Computed values

ZrAu5Ag2 [I4/mmm]; DFT (r2SCAN); reflectance at 589 nm 57.62 %; extinction coefficient at 193 nm 1.697